Simulation summary

## cubic P$_{4}$Pb$_{3}$ in P$\bar{4}$3m
revTPSS results
volume: 27 Å³ per atom

## orthorhombic AgCuHgSe$_{4}$Sn in Aem2
SevenNet-0 (machine-learned potential) results
bulk modulus: 44 GPa

## rhombohedral ordered Si$_{0.2}$Ge$_{0.8}$ in R$\bar{3}$m, at 4.5 GPa
mBJ results
electron effective mass: 0.29 electron masses

## trigonal CdSSn in P3m1, +1.2% biaxial strain in the (0001) plane
CHGNet 0.3.0 (machine-learned potential) results
volume: 25 Å³ per atom

## trigonal Mo$_{4}$Nb$_{5}$ in P$\bar{3}$m1
HSE06 results
volume: 17 Å³ per atom

## orthorhombic Au$_{2}$CuTa$_{3}$Zn$_{6}$ in Cmmm
HSE06 results
density of states within about 0.4 eV of the Fermi level: 0.301 states/eV per atom

## hexagonal BiIn$_{2}$Ni$_{3}$ in P$\bar{6}$m2
PBEsol+DMFT results
largest lasting moment of a d shell in the paramagnet: 0.069 μB
largest instantaneous moment of a d shell: 0.963 μB
mass enhancement of the quasiparticles: 1.302

## rhombohedral ordered K$_{0.5}$Na$_{0.5}$BaBr$_{3}$ in R3
r2SCAN results
remark: doubtful
hole mass (harmonic mean over directions): 1.638 m_e